First-principles data

| Crystal | Space group | System | Functional | Surface energy [J/m2] |
|---|---|---|---|---|
| rhombohedral F₆LiRh | R3̄, no. 148 | (011̄2) surface plane, top layer F, then 2 F | r²SCAN | 0.12 |
| rhombohedral CuIrNi₂Sc₄ | R3̄m, no. 166 | (112̄0) surface plane, top layer CuIrNi2Sc4, then CuIrNi2Sc4 | r²SCAN | 1.52 |
| tetragonal C₄Y₃ | P4/mnc, no. 128 | (100) surface plane, top layer Y3C3, then 2 C, Y3C3, C4Y3, Y3C3, 2 C, Y3C3, Y3C3, 2 C, Y3C3, C4Y3, Y3C3, 2 C, Y3C3 and 2 Y | r²SCAN | 1.41 |
| monoclinic Na₂O₃Zn₂ | P2₁/c, no. 14 | (102̄) surface plane, top layer Na, then Zn | r²SCAN | 0.60 |
| monoclinic C₄RhSc₃ | C2/m, no. 12 | (010) surface plane, top layer Sc, then 2 C | r²SCAN | 1.93 |
| trigonal SeSn₃Te₂ | P3̄m1, no. 164 | (101̄0) surface plane, top layer half a layer of SnSe, then SnTe | r2SCAN+rVV10 | 0.40 |
| rhombohedral As₃LiO₁₂Zr₂ | R3̄c, no. 167 | (011̄2) surface plane, top layer half a layer of Li, then O | r²SCAN | 0.63 |
| monoclinic AlC₄LiN₈Sr₂ | C2/c, no. 15 | (111̄) surface plane, top layer 2 Sr, then N | r²SCAN | 0.58 |
| tetragonal Cu₃EuO₈Pb₂Sr₂ | P4/mmm, no. 123 | (001) surface plane, top layer half a layer of Cu, then PbO | r²SCAN | 0.83 |
| orthorhombic GeSe | - | (201) surface plane, top layer Se, then Se and 2 Ge | r2SCAN+rVV10 | 0.36 |
| L12 AgPt₃ | - | (111) surface plane, top layer AgPt3, then AgPt3 | r²SCAN | 1.44 |
| orthorhombic Mg₂O₄Pd | Cmmm, no. 65 | (010) surface plane, top layer half a layer of PdO₂, then O | r²SCAN | 1.28 |
| Rb3Cr(OH)6 | R-3c | (11-20) surface, ending in 2 Rb over 2 O | r2SCAN+U | 0.32 |
| monoclinic C₅Nb₆ | - | (131) surface plane, top layer C5Nb6, then C5Nb6 | r²SCAN | 1.90 |
| hexagonal AuGeLa | P6₃mc, no. 186 | (101̄0) surface plane, top layer Au (out of AuGe), then Ge (out of AuGe) and 2 La | r²SCAN | 1.25 |
| InTeS | P21/c | (110) surface, ending in Te over 2 S | r2SCAN+rVV10 | 0.31 |
| tetragonal Ruddlesden-Popper Hf₂O₇Sr₃ | I4/mmm, no. 139 | (001) surface plane, top layer O, then Sr | r²SCAN | 0.93 |
| SrNi2F6 | P-31m | (10-10) surface, ending in half a plane of SrF2 over Ni | r2SCAN+U | 0.84 |
| tetragonal KO₃ | I4/mcm, no. 140 | (211) surface plane, top layer O, then 2 K | r²SCAN | 0.20 |
| monoclinic Ca₂O₈Ru₃ | C2/m, no. 12 | (100) surface plane, top layer Ca, then 2 O | r²SCAN | 1.09 |
| monoclinic HfTe₃ | P2₁/m, no. 11 | (001) surface plane, top layer 2 Te, then Hf | r2SCAN+rVV10 | 0.20 |
| orthorhombic Cs₂Mn₃Te₄ | Ibam, no. 72 | (010) surface plane, top layer Mn, then CsTe₂ | r2SCAN+rVV10 | 0.44 |
| monoclinic Cr₂CuNiO₈ | C2/m, no. 12 | (100) surface plane, top layer O, then O and Cr | r2SCAN+U | 0.71 |
| HP-Bi₂O₃ | - | (101̄0) surface plane, top layer O, then O | r²SCAN | 0.41 |